DFT results

harmonic transition-state theory on r²SCAN+rVV10//rev-vdW-DF2 predicts that the reaction CH3OH* → CH3O* + H* on Mo(110) precovered with 2.7 CH2CHCH2 per nm² (1.12 nm² cell) (remark: the same calculation in rev-vdW-DF2 missed its lab check on clean surfaces' barriers; any barrier to entering the layer is left out) has a log10 of the reaction probability per collision from the gas (300 °C, if the layer doesn't block it) of 0.0. harmonic transition-state theory on RPBE//rev-vdW-DF2 predicts that the reaction Ru(chd)(CO)3* → Ru(cyclo[CH2CHCHCHCHCH])(CO)3* + H* on Ru(0001) precovered with 7.5 NH per nm² (1.59 nm² cell, chd: 1,3-cyclohexadiene) (remark: a lower path, on which other bonds change too, may exist; may be too fast, as any rise to the separated fragments isn't counted) has a log10 of the reaction probability per collision from the gas (300 °C, if the layer doesn't block it) of -26.5.